Computed values

According to r²SCAN, polar orthorhombic (Pca21) Hf0.5Zr0.5O2 with Tb on 6.25% of the cation sites and compensating vacancies on 1.56% of the O sites (stress-free, one quasi-random Hf15Zr15Tb2O63 cell, single domain, axis 1 the long one and 3 along the polarization as counted from fluorite) (remark: not checked against measurements) has a C11 of 351 GPa, a C22 of 381 GPa, a C33 of 379 GPa, a C23 of 125 GPa, a C13 of 107 GPa and a C12 of 138 GPa. At the r²SCAN level, Pca2₁ Hf0.75Zr0.25O2 with 6.25% Al on cation sites, compensated by vacancies on 1.56% of O sites (zero stress, single Hf23Zr7Al2O63 SQS, single domain, axis 1 ∥ long axis, axis 3 ∥ P (fluorite reference)) (remark: not checked against measurements) shows a C11 of 315 GPa, a C22 of 392 GPa, a C33 of 401 GPa, a C23 of 132 GPa, a C13 of 93 GPa and a C12 of 123 GPa.